Mg2Ru2Sn, (100) film, about 10 Å thick (on the ordered crystal's own axes), with Zn for the outermost Mg
functional: r²SCAN
remark: doubtful: the cells may be in different spin or electronic states, so their differences needn't come from the stated change
near-Fermi-level density of states (DOS, window half-width ≈ 0.2 eV): 0.593 states/eV per atom